Computed values

| Crystal | Space group | Case | Method | Remark | Result |
|---|---|---|---|---|---|
| CaTaGe | P4/nmm | neutral C interstitial, 24-atom cell | HSE06 | - | mean density of states in a window of roughly ±0.4 eV centred on E_F 0.172 states/eV per atom |
| Ga9Ni2Sr | P6/mmm | - | PBEsol | - | mean density of states in a window of roughly ±0.4 eV centred on E_F 0.338 states/eV per atom |
| AlGa2 | P4/mmm | neutral gallium-on-aluminum antisite, 54 atoms per supercell | HISS | - | mean density of states in a window of roughly ±0.4 eV centred on E_F 0.327 states/eV per atom |
| Cr2Ti3Si3 | P63/mcm | substitutional hafnium on the titanium site, 1/12 substitution | HSE06 | - | mean density of states in a window of roughly ±0.4 eV centred on E_F 0.422 states/eV per atom |
| Al7Cu | P4/mmm | - | HSE06 | - | mean density of states in a window of roughly ±0.4 eV centred on E_F 0.312 states/eV per atom |
| Al4Ga12AsN13P2 | Pm | two solute atoms near each other | TM | - | mean density of states in a window of roughly ±0.4 eV centred on E_F 0.047 states/eV per atom |
| ZrRuPdGa | I-4m2 | neutral Ru vacancy, 32-atom cell | r²SCAN | - | mean density of states in a window of roughly ±0.4 eV centred on E_F 0.381 states/eV per atom |
| Al7Ni5Rh2 | P2/m | neutral nickel-on-aluminum antisite (site 4 of 4), 28 atoms per supercell | HSE06 | - | mean density of states in a window of roughly ±0.4 eV centred on E_F 0.333 states/eV per atom |
| Mo2Nb3HfN6 | P3m1 | - | HISS | - | mean density of states in a window of roughly ±0.4 eV centred on E_F 0.279 states/eV per atom |
| dititanium carbide (Ti2C) | P-3m1 | neutral carbon interstitial, 27 atoms per supercell | r2SCAN+rVV10 | - | mean density of states in a window of roughly ±0.4 eV centred on E_F 0.638 states/eV per atom |
| Ag2Y3Si4 | C2/m | - | LDA | - | mean density of states in a window of roughly ±0.4 eV centred on E_F 0.384 states/eV per atom |
| Mo3TiS7Se | Pm | neutral vacant sulfur site (site 3 of 7), 24 atoms per supercell | HSE06+D3(BJ) | - | mean density of states in a window of roughly ±0.4 eV centred on E_F 0.112 states/eV per atom |
| GaNi3La2Ge4 | P-4m2 | neutral gallium-on-lanthanum antisite, 30 atoms per supercell | PBEsol | - | mean density of states in a window of roughly ±0.4 eV centred on E_F 0.454 states/eV per atom |
| ε-titanium monoxide | - | substitutional cobalt on the titanium site (6-fold site), 1/18 substitution | HSE06 | doubtful: the cell isn't fully relaxed | mean density of states in a window of roughly ±0.4 eV centred on E_F 0.109 states/eV per atom; spin polarization near the Fermi level 3.42 %; net spin magnetisation per cell 3.008 μ_B; maximum site-projected spin moment 1.871 μ_B |
| Co2Fe | R3m | substitutional aluminum on the cobalt site (16-fold site), 1/16 substitution | HSE06 | - | mean density of states in a window of roughly ±0.4 eV centred on E_F 0.329 states/eV per atom; spin polarization near the Fermi level -32.98 %; net spin magnetisation per cell 51.83 μ_B; maximum site-projected spin moment 3.266 μ_B |
| BiRh4Sr2Sb3 | C222 | substitutional cadmium on the antimony site (5-fold site), 1/9 substitution | PBEsol | - | mean density of states in a window of roughly ±0.4 eV centred on E_F 0.635 states/eV per atom |